Task: estimate the PET-OMat-S (machine-learned potential) result for Ti3V2C2N3 (#160).
Answer: G_Hill 154.4 GPa, isotropic Young's modulus in the Voigt–Reuss–Hill (VRH) scheme 388.2 GPa, elastic stiffness c11 470.4 GPa, elastic stiffness c12 160.3 GPa, elastic stiffness c13 171.2 GPa and elastic stiffness c33 452.7 GPa

Task: estimate the MACE-MPA-0 (machine-learned potential) result for Cd2BiTaO6 (#148).
Answer: G_Hill 53.78 GPa, isotropic Young's modulus in the Voigt–Reuss–Hill (VRH) scheme 142.7 GPa, elastic stiffness c11 241.4 GPa, elastic stiffness c12 122.4 GPa, elastic stiffness c13 93.89 GPa and elastic stiffness c33 164.8 GPa

Q: What does LDA give for AsScSeTe2 (#160)?
A: The G_Hill is 33.87 GPa, the isotropic Young's modulus in the Voigt–Reuss–Hill (VRH) scheme is 83.32 GPa, the elastic stiffness c11 is 104.3 GPa, the elastic stiffness c12 is 27.80 GPa and the elastic stiffness c13 is 31.79 GPa.

Task: estimate the PET-OMat-S (machine-learned potential) result for In2GaSb3 (P3m1).
Answer: G_Hill 18.78 GPa, isotropic Young's modulus in the Voigt–Reuss–Hill (VRH) scheme 48.29 GPa, elastic stiffness c11 66.20 GPa, elastic stiffness c12 25.62 GPa, elastic stiffness c13 20.00 GPa and elastic stiffness c33 74.39 GPa

Q: What does MACE-MPA-0 (machine-learned potential) give for LiTi2Se4 (Fd-3m)?
A: The G_Hill is 15.26 GPa, the isotropic Young's modulus in the Voigt–Reuss–Hill (VRH) scheme is 41.00 GPa, the elastic stiffness c11 is 55.99 GPa, the elastic stiffness c12 is 37.45 GPa and the elastic stiffness c44 is 21.31 GPa.

Q: What does PET-OMAD-S (machine-learned potential) give for beta-HGaO2?
A: The G_Hill is 101.4 GPa, the isotropic Young's modulus in the Voigt–Reuss–Hill (VRH) scheme is 249.6 GPa, the Poisson's ratio from the Hill-averaged bulk and shear moduli is 0.231, the longitudinal acoustic velocity (polycrystalline average) is 7.303 km s⁻¹, the transverse sound velocity vt of the polycrystalline aggregate is 4.321 km s⁻¹ and the θD^el is 716.9 K.

Q: What does PBEsol give for In2AlP2As (#156) (constrained to the In2GaP2As lattice)?
A: The G_Hill is 33.22 GPa, the isotropic Young's modulus in the Voigt–Reuss–Hill (VRH) scheme is 85.73 GPa, the elastic stiffness c11 is 118.8 GPa, the elastic stiffness c12 is 45.61 GPa and the elastic stiffness c13 is 38.51 GPa.

Task: estimate the PET-OMat-S+D3(BJ) (machine-learned potential) result for MgCl2 (P-4m2).
Answer: G_Hill 8.56 GPa, isotropic Young's modulus in the Voigt–Reuss–Hill (VRH) scheme 22.07 GPa, ΔE relative to R-3m 123.3 meV per atom and Poisson's ratio from the Hill-averaged bulk and shear moduli 0.288

Task: estimate the LDA result for Na2PdC2 (#164).
Answer: G_Hill 23.40 GPa, isotropic Young's modulus in the Voigt–Reuss–Hill (VRH) scheme 61.49 GPa, elastic stiffness c11 52.20 GPa, elastic stiffness c12 25.22 GPa and elastic stiffness c13 19.49 GPa

Experimentally, PbZr0.5Ti0.5O3 (alloy) has a shear modulus of 30 GPa (ceramic, sample possibly porous).
Task: estimate the MACE-MPA-0 (machine-learned potential) result for Pb2ZrTiO6 (Pmm2).
Answer: G_Hill 24.03 GPa, isotropic Young's modulus in the Voigt–Reuss–Hill (VRH) scheme 64.03 GPa, Poisson's ratio from the Hill-averaged bulk and shear moduli 0.332, longitudinal acoustic velocity (polycrystalline average) 3.614 km s⁻¹, transverse sound velocity vt of the polycrystalline aggregate 1.812 km s⁻¹ and θD^el 246.8 K

Q: What does PET-OMat-S (machine-learned potential) give for Rh5CoAl6 (#65)?
A: The G_Hill is 91.01 GPa, the isotropic Young's modulus in the Voigt–Reuss–Hill (VRH) scheme is 234.7 GPa, the Poisson's ratio from the Hill-averaged bulk and shear moduli is 0.289, the longitudinal acoustic velocity (polycrystalline average) is 6.318 km s⁻¹, the transverse sound velocity vt of the polycrystalline aggregate is 3.439 km s⁻¹ and the θD^el is 483.0 K.

Task: estimate the rigid-ion Morse (force field) result for Ba3Fe2O6 (#139).
Answer: G_Hill 37.60 GPa, isotropic Young's modulus in the Voigt–Reuss–Hill (VRH) scheme 99.76 GPa, elastic stiffness c11 138.3 GPa, elastic stiffness c12 116.7 GPa, elastic stiffness c13 50.57 GPa and elastic stiffness c33 156.4 GPa

Q: What does PBEsol give for InAlO3 (R32)?
A: The G_Hill is 88.84 GPa, the isotropic Young's modulus in the Voigt–Reuss–Hill (VRH) scheme is 231.3 GPa, the elastic stiffness c11 is 351.7 GPa, the elastic stiffness c12 is 167.9 GPa and the elastic stiffness c13 is 115.4 GPa.

Task: estimate the PET-MAD-S 1.6 (machine-learned potential) result for Ta3VO10 (#81).
Answer: G_Hill 49.74 GPa, isotropic Young's modulus in the Voigt–Reuss–Hill (VRH) scheme 116.4 GPa, elastic stiffness c11 139.0 GPa, elastic stiffness c12 -2.20 GPa, elastic stiffness c13 29.99 GPa and elastic stiffness c33 139.2 GPa

Q: What does GFN1-xTB (tight binding) give for In2PAs (#40)?
A: The G_Hill is 19.11 GPa, the isotropic Young's modulus in the Voigt–Reuss–Hill (VRH) scheme is 51.83 GPa, the ω_max(Γ) of the simulation cell is 337.1 cm-1 and the energy relative to the I-42d ordering is 2.503 meV per atom.

When Pd (Fm-3m) is measured, the shear modulus is 48 GPa (polycrystal, 298 K) and the Young's modulus is 123 GPa (polycrystal, conventional grain size).
Task: estimate the EAM (force field) result for hexagonal close-packed Pd.
Answer: G_Hill 50.13 GPa, isotropic Young's modulus in the Voigt–Reuss–Hill (VRH) scheme 138.5 GPa, elastic stiffness c11 278.1 GPa, elastic stiffness c12 173.0 GPa, elastic stiffness c13 136.4 GPa and elastic stiffness c33 304.1 GPa